Calculated properties

BiCu2O2(AsO4) (space group Pnma) by r²SCAN -> mean on-site interatomic force constant (IFC) for Bi 186 N/m, mean on-site interatomic force constant (IFC) for Cu 220 N/m, mean on-site interatomic force constant (IFC) for As 729 N/m, mean on-site interatomic force constant (IFC) for O 228 N/m
Al6C3N2 (space group R-3m), at 600 K by r²SCAN -> κL along a 19 W/(m·K), lattice thermal conductivity along the b axis 19 W/(m·K), lattice thermal conductivity along [001] 12 W/(m·K)
La3BiO6 (space group R-3), holes by r2SCAN + spin-orbit coupling -> peak relaxation-time-normalized power factor at 300 K 10 ×10¹⁰ W/(m K² s), peak relaxation-time-normalized power factor at 600 K 11 ×10¹⁰ W/(m K² s), peak relaxation-time-normalized power factor at 900 K 9.1 ×10¹⁰ W/(m K² s)
Ca5SnS6 (space group C2/m) by r²SCAN -> Ca rms displacement from equilibrium along a, ⟨u_a²⟩^(1/2), at 298 K 0.094 Å, rms displacement of Ca along the b axis at 298 K 0.094 Å, 298 K rms displacement ⟨u_c²⟩^(1/2) of calcium atoms 0.095 Å, Sn rms displacement from equilibrium along a, ⟨u_a²⟩^(1/2), at 298 K 0.106 Å, rms displacement of Sn along the b axis at 298 K 0.108 Å, 298 K rms displacement ⟨u_c²⟩^(1/2) of tin atoms 0.106 Å
Cs2LiNd(BO3)2 (space group Pbcm), at 300 K by r²SCAN -> frequency below which phonons contribute 50% of κL 38 cm^-1, frequency below which phonons contribute 90% of κL 245 cm^-1
Sr3Ga3SbSi2O14 (space group P321), at 600 K by r²SCAN -> frequency below which phonons contribute 50% of κL 61 cm^-1, frequency below which phonons contribute 90% of κL 344 cm^-1
NiSbSe (space group P2_13) by r²SCAN -> vibrational free energy F_vib at T = 50 K 28 meV atom⁻¹, vibrational free energy F_vib at T = 100 K 24 meV atom⁻¹, vibrational free energy F_vib at T = 200 K 5 meV atom⁻¹, vibrational free energy F_vib at T = 298 K -26 meV atom⁻¹, vibrational free energy F_vib at T = 600 K -164 meV atom⁻¹, vibrational free energy F_vib at T = 1000 K -406 meV atom⁻¹
LiCa3SbO6 (space group R-3c) by r²SCAN -> mean on-site interatomic force constant (IFC) for Li 40 N/m, mean on-site interatomic force constant (IFC) for Ca 130 N/m, mean on-site interatomic force constant (IFC) for Sb 668 N/m, mean on-site interatomic force constant (IFC) for O 184 N/m